Computed values

Within r²SCAN, averaged at 300 K, MgIn$_{2}$GeO$_{6}$ in No. 146 is found to have a mean hole effective mass m$_{h}$* of 3.98 m_e.
Ca$_{3}$GeS$_{4}$ in No. 160 was studied in r²SCAN+rVV10, averaged at 300 K, where its mean hole effective mass m$_{h}$* equals 0.22 m_e.
Within r²SCAN, averaged at 300 K, LuInGa2O6 in Cm is found to have a mean hole effective mass m$_{h}$* of 2.65 m_e.
In3ICl2 in P21/m was studied in r²SCAN+rVV10, averaged at 300 K, where its mean hole effective mass m$_{h}$* equals 0.32 m_e.
petedunnite (CaZnSi2O6) in C2/c was studied in r²SCAN, averaged at 300 K, where its mean hole effective mass m$_{h}$* equals 3.58 m_e.
Within r²SCAN+rVV10, averaged at 300 K, α-Mg3Bi2 in P-3m1 is found to have a mean hole effective mass m$_{h}$* of 0.20 m_e.
SbSeBr in No. 62 was studied in a calculation of effective masses (r²SCAN on HSE06's structure, without spin-orbit coupling), where its mean hole effective mass m$_{h}$* equals 2.80 m_e, its electron DOS mass equals 1.35 m_e, its minimum directional electron effective mass equals 0.24 m_e, its electron effective mass in the heaviest direction equals 1.03 m_e, its vertical energy gap from the conduction band edge to the next band up equals 0.09 eV and its valence-band DOS effective mass equals 5.12 m_e.
Within a calculation of effective masses (r²SCAN on HSE06's structure, without spin-orbit coupling), BaSrHfZrO$_{6}$ in No. 216 is found to have a mean hole effective mass m$_{h}$* of 2.03 m_e, an electron DOS mass of 1.44 m_e, a minimum directional electron effective mass of 0.54 m_e, an electron effective mass in the heaviest direction of 0.54 m_e, a vertical energy gap from the conduction band edge to the next band up of 0.00 eV and a valence-band DOS effective mass of 6.30 m_e.
MgCdS$_{2}$ in No. 156 was studied in a calculation of effective masses (r²SCAN on HSE06's structure, without spin-orbit coupling), where its mean hole effective mass m$_{h}$* equals 1.26 m_e, its electron DOS mass equals 0.23 m_e, its minimum directional electron effective mass equals 0.23 m_e, its electron effective mass in the heaviest direction equals 0.24 m_e, its vertical energy gap from the conduction band edge to the next band up equals 1.87 eV and its valence-band DOS effective mass equals 2.36 m_e.
PtSnSe in Pca21 was studied in r²SCAN, averaged at 300 K, where its mean hole effective mass m$_{h}$* equals 0.38 m_e.
Within r²SCAN, averaged at 300 K, Bi$_{2}$OS$_{2}$ in No. 129 is found to have a mean hole effective mass m$_{h}$* of 0.23 m_e.
Ag2S in Cmcm was studied in a calculation of effective masses (r²SCAN on HSE06's structure, without spin-orbit coupling), where its mean hole effective mass m$_{h}$* equals 0.78 m_e, its electron DOS mass equals 0.70 m_e, its minimum directional electron effective mass equals 0.42 m_e, its electron effective mass in the heaviest direction equals 0.65 m_e, its vertical energy gap from the conduction band edge to the next band up equals 0.56 eV and its valence-band DOS effective mass equals 0.87 m_e. Measurements on Ag2S (P21/c) find an electron mass of 0.2 m_e (300 K). Measurements on Ag2S (α, acanthite, P21/c) find a hole mass of 1.096 m_e (polycrystal).